Calculated properties

crystal, symmetry, case, experimental value, functional, remark, result
InGa2AlP4, Pm, -, -, r²SCAN, -, maximum zone-centre phonon frequency ω_max of the modelled cell 432.7 cm-1; formation energy referenced to the Amm2 phases of Ga3AlP4 and In3AlP4 19.61 meV per atom
V-Zn-Al compound V2ZnAl, #123, "(110) surface plane, d_slab = 9.1 Å", -, GGA-PBEsol, -, density of states within about 0.2 eV of the Fermi energy 0.804 states/eV per atom
zinc-blende TiC, F-43m, "(110) surface, 8.3 Å film", -, GGA-PBEsol, -, ionisation energy 3.5 eV
Ga3AsP2, Cmc21, "(100) surface, 5.8 Å film", -, GGA-PBEsol, -, mean nearest-neighbour distance 2.339 Å; distance between the top and bottom atomic planes of the slab 4.268 Å; closest atom–atom distance 2.299 Å
Zn5Se4Te, R3m, "(11-20) surface, 4.0 Å film", -, SCAN, doubtful: it includes the strain energy of another functional's geometry, surface energy γ 0.3 J m-2
Ta5Nb, P2/m, -, -, PET-OMat-S (machine-learned potential), -, average volume per atom 18 Å^3/atom
TaMo4, Fmmm, "(010) surface, 4.5 Å film", -, SevenNet-l3i5 (machine-learned potential), -, surface energy γ 2.0 J m-2
2H-AlP, -, -, "AlP (zincblende, F-43m): band gap 2.52 eV (300 K, indirect)", DFT-LDA, -, theoretical band-gap energy 1.8 eV